First-principles data

Crystal	Symmetry	Functional	Remark	Seebeck coefficient S (undoped, DOS scattering, 300 K) [uV/K]	Seebeck coefficient S (undoped, DOS scattering, 600 K) [uV/K]	Seebeck coefficient S (undoped, DOS scattering, 900 K) [uV/K]
SrHg2Sn2	C2/m	r2SCAN+SOC	The undoped crystal's own electrons and holes change the coefficient by 10 μV/K or more up to 10²¹ per cm³ at 300 K, up to 10²¹ at 600 K and up to 10²¹ at 900 K, and the second set's often at heavier doping and lower temperature too. Those values, of which some even have their sign reversed, hang on the overlap, and on giving electrons and holes the same relaxation time. r2SCAN can close a real gap	-4	-2	-1
PrZn3P3	#194	HSE	-	268	164	96